First-principles data

formula & symmetry & theory & mean atomic volume [Å³/atom] \\
\hline
GeMg$_4$Pb & P4/mmm & TPSS & 24 \\